Calculated properties

monoclinic SrZrC₂I₂ in Cm, #8, (001) plane strained biaxially by +0.8% | PBE+D3(BJ) | cell length a: 7.299 Å | cell length b: 3.888 Å | lattice parameter c: 10.38 Å | crystallographic density Dx: 5.159 g/cm^3 | mean NN distance: 2.277 Å | smallest first-neighbour distance of zirconium: 2.194 Å